{"formula": "Mo(110) with 3.6 I per nm² on its terrace", "case": "etch step *MoI2 + *I → MoI3(g) (the Mo is an adatom, and takes I from the terrace), 1.12 nm² cell", "xc": "r²SCAN+rVV10", "remark": "not checked against measurements; a higher saddle may lie on the way; another form of the site takes a further ligand with no barrier; the open-shell product is less sure", "effective barrier including desorption, defined as the largest rise from any state to a later state [eV]": 6.79}